DFT results

| compound | space group | case | theory | remark | result |
|---|---|---|---|---|---|
| Si2H6* → 2 SiH3* on Cp-precovered Mo(110) (2.3 Cp/nm²) | - | A = 1.75 nm² | r²SCAN+rVV10//rev-vdW-DF2 | the same calculation in rev-vdW-DF2 missed its lab check on clean surfaces' barriers; the path may rise further; any barrier to entering the layer is left out; only an estimate, as no saddle converged; the top lies below the separated reactants or products | transition-state energy referenced to the vapor-phase reactant -0.49 eV |
| Ga_Al defect near the Al2O3-on-GaN(0001) interface | - | 4.9 Å from the N-face GaN (000-1) interface (interface 2) into the amorphous Al2O3, bonded to 5 O | DFT-HSE06 | one site in one model; shallow levels aren't counted | stable charge state across the GaN band gap 0.00 e |
| indium gallium oxide (amorphous, 2 In per 1 Ga) | - | Ga atom (neighbours O at 1.83, 1.87, 1.88 and 1.88 Å; nearest metal In at 3.07 Å; 2.28 Å from the defect) at an O vacancy (charge +2; the missing O was bonded to 2 In and 2 Ga; nearest metals Ga at 2.3 Å, Ga at 2.3 Å, In at 2.4 Å, In at 2.4 Å and In at 3.6 Å) | HSE06 ΔSCF on r²SCAN geometries | not checked against measurements; a learned potential made the glass; without the cell's charged background, about 0.2 eV higher per unit of positive charge | core-electron binding energy shift ΔCEBE of Ga 2p from the Ga mean in the defect-free film 0.55 eV |
| Zr substituting for Al at the Σ3 (111)[1-10] symmetric tilt grain boundary in CsCl-type IrAl | - | substituting on the most open Al site, one solute atom per 0.62 nm² | DFT-r2SCAN | not checked against measurements | segregation energy E_seg (zero: solute substituting in bulk IrAl, negative: bound) -2.49 eV |
| TS geometry for migration of atomic fluorine into the PtSi(011) surface terminated by Si | - | axes b < a < c, the most weakly bound atom of an adsorbed layer of 5.1 F atoms/nm² (4 per cell), with the others left on the surface, between its most stable site up to 2.37 Å deep and that 2.37 to 4.73 Å deep | rev-vdW-DF2 | - | F height above the topmost atoms of the clean surface -3.71 Å; r(F–nearest Si) 1.66 Å; distance d_F–F to the nearest neighbouring F of the overlayer 5.96 Å; atoms-in-molecules (AIM) charge of fluorine -0.88 e |
| interstitial B near the interface of HfO2/SiO2 on Si(001) (model 2) | - | 0.0 Å into the amorphous SiO2 from interface 3, the second interface of SiO2 with HfO2, bonded to 2 O at charge +3, bonded to 2 Hf + 1 O at charge -1, Fermi level at the VBM of Si, against α-rhombohedral B | HISS | one site in one model; includes a wider rearrangement of the stack; the defect moves or rebonds away from this site; not converged with the cell's size; its depth differs with its charge; not checked against measurements | defect formation energy in charge state +1 -0.13 eV |
| a single Zn adatom at an A step (with a square microfacet) of Ag(111) | - | - | transition-state theory on r²SCAN+rVV10 | this method missed its lab check on barriers; only a scale, as the barrier is under 3 kT | terrace hopping rate per path at 25 °C 1e+11 s⁻¹; terrace hopping rate per path at 100 °C 1.8e+11 s⁻¹; terrace hopping rate per path at 250 °C 3.3e+11 s⁻¹; terrace hopping rate per path at 400 °C 4.7e+11 s⁻¹ |
| an O vacancy with added N near the interface of monoclinic HfO2(001) on amorphous SiO2 | - | 1.5 Å into the monoclinic HfO2 from interface 1 | TASK | one site in one model; the defect moves or rebonds away from this site; includes a wider rearrangement of the stack; the same calculation in HSE06 missed its lab check | trap energy above the monoclinic HfO2 valence band, +5/+3 transition 0.09 eV; trap energy above the monoclinic HfO2 valence band, +3/+2 transition 0.90 eV |
| (CH3)2NNH2* dissociation into N(CH3)2* and NH2* on Rh(111) with 9.9 preadsorbed CO per nm² | - | A = 1.01 nm² | rev-vdW-DF2 | this method missed its lab check on clean surfaces' barriers; the surface itself rearranges; the layer rearranges into a higher form than its reference, and a lower one may exist; the saddle is mainly another motion than the bond's breaking | ETS − EIS, with the adsorbed reactant as initial state 1.70 eV; ΔΔE_TS (covered − clean, each vs. gas phase) 1.27 eV |
| Ni3Si (trinickel silicide) | Pm-3m | Fe impurity, chemical potentials bounded by the elemental phases or spontaneous vacancy formation, competing compounds not considered | PBEsol on r²SCAN geometries | the same calculation in r2SCAN missed its lab check; this route is in doubt | Ni-rich equilibrium activation enthalpy of diffusion via V_Ni, with its most stable site as the zero of energy 3.29 eV; equilibrium Ea for Ni-vacancy-assisted diffusion from the ground-state site, Si-rich 2.09 eV |
| monoclinic (P21/c) HfO2 with Tb on 18.8% of the cation sites and compensating vacancies on 4.69% of the O sites | - | stress-free, one quasi-random Hf26Tb6O61 cell | r²SCAN+rVV10 | - | mean Bader net atomic charge on terbium 2.19 e; mean Bader net atomic charge on hafnium 2.71 e; mean Bader net atomic charge on oxygen -1.37 e |
| GaP (gallium monophosphide) | - | nearest-neighbor H_{i}–Zn_{Ga} pair, charge -1, spin 1/2, about Cs symmetry, nucleus: P with 4 Ga at 2.36 to 2.38 Å, 2.38 Å from the atom with the most spin | DD-PBE0 on HSE06 geometries | this charge is never the stable one; the isotropic part lacks core polarization | isotropic hfcc a(³¹P) 120 MHz; ³¹P anisotropic hyperfine coupling constant b (A∥ = a + 2b) 14.1 MHz |